Computed values

Tl2BaCeSe4 (P2/m, #10); r²SCAN+rVV10; average Bader volume per Tl atom 32.7 Å3; average Bader volume per Ba atom 27.2 Å3; average Bader volume per Ce atom 20.4 Å3; average Bader volume per Se atom 36.1 Å3
K2HgF4 (Fdd2, #43); HSE; calculated minimum vertical gap between the valence and conduction bands 4.60 eV; calculated Eg^SOC 4.25 eV; calculated smallest direct gap including spin–orbit coupling (SOC) 4.51 eV
K4Au2BiAs (Amm2, #38); r²SCAN+rVV10; zz component of the Bi electric-field-gradient tensor in its principal axis system -35.9 ×10²¹ V/m²; EFG asymmetry (Bi) 0.05; magnitude of CQ(Bi) 366 MHz; max. NQR freq. (Bi) 61.0 MHz; zz component of the As electric-field-gradient tensor in its principal axis system -10.2 ×10²¹ V/m²; EFG asymmetry (As) 0.23
Sr2PdZn3Ga4 (P-4m2, #115); r²SCAN; hyperbolic spectral bandwidth Δ(ħω) 0.00 eV; mean imaginary dielectric constant ε₂ due to interband transitions at wavelengths of 800 to 2500 nm 36
CsGdTe3O8 (R-3, #148); r²SCAN; Gd-projected spin moment magnitude from a calculation with spin-orbit coupling 6.84 Bohr magnetons; total spin magnetic moment with spin-orbit coupling 6.97 μB per formula unit
PdPt4B (C2/c); r²SCAN; 400–700 nm absorption cross section per volume of a sphere in water in the small-particle limit 18 μm²/μm³; 700–1350 nm absorption cross section per volume of a sphere in water in the small-particle limit 3.5 μm²/μm³
SmOs2 (P63/mmc), 189Os Mössbauer spectrum; r²SCAN; average isomer shift relative to a ¹⁸⁹Ir source -1.38 mm/s
LiTl2AgF8 (P-1, #2); r²SCAN + spin-orbit coupling; SOC-induced valence-band spin splitting 0.00 meV; valence-band spin-splitting coefficient α 0.00 eV Å; SOC-induced conduction-band spin splitting 0.00 meV; conduction-band spin-splitting coefficient α 0.00 eV Å
Lu2Ti4O11 (C2/c, #15); r²SCAN; effective electron mass at 2° to the c direction 2.3 m₀; electron effective mass along b 12 m₀; effective electron mass at 2° to the a* axis 21 m₀
CsAgRu2O8 (R-3, #148); r²SCAN; average Bader volume per Cs atom 34.7 Å3; average Bader volume per Ag atom 16.1 Å3; average Bader volume per Ru atom 12.3 Å3; average Bader volume per O atom 17.0 Å3
Ti3Ta3B4 (Amm2); r²SCAN; formation energy -0.70 eV/atom
CaCuAs2O7 (P21/c); r²SCAN shifted to the HSE06 gap; zero-frequency electronic refractive index 1.75; high-frequency dielectric constant 3.06; index of refraction at 589 nm 1.77; long-wavelength birefringence 0.089; birefringence at 589 nm 0.102; constringence 43
Ti3CAsN (P-3m1, #164); r²SCAN; 400–700 nm absorption cross section per volume of a sphere in water in the small-particle limit 17 μm²/μm³; 700–1350 nm absorption cross section per volume of a sphere in water in the small-particle limit 4.8 μm²/μm³
MnAlIrO6 (P-31c, #163); r²SCAN+U; average Mn Bader charge 2.01 e; average Al Bader charge 2.59 e; average Ir Bader charge 2.10 e; average O Bader charge -1.12 e
C3H6Cl4CuN2O (P21/c, #14); r²SCAN+rVV10 shifted to the HSE06 gap; zero-frequency electronic refractive index 1.72; high-frequency dielectric constant 2.98; index of refraction at 589 nm 1.76; long-wavelength birefringence 0.163; birefringence at 589 nm 0.180; constringence 26
CsLa3F10 (Fm-3m, #225); r²SCAN; formation energy -4.27 eV/atom